First-principles data

Formula, Symmetry, System, Method, Remark, Result
GeSi2N4, I-42d, "C substituting for N, 1 in 16", HSE06@PBE, doubtful, theoretical largest spacing between adjacent energy levels near the Fermi level 2.260 eV
Cs2CdF4, I4/mmm, -, PBE+D3(BJ), -, elastic stiffness c44 8.14 GPa; ν_H 0.338; longitudinal wave speed c_L in a polycrystal 3.392 km/s; aggregate shear-wave velocity V_S 1.680 km/s; elastic Debye temperature θ_D 202.2 K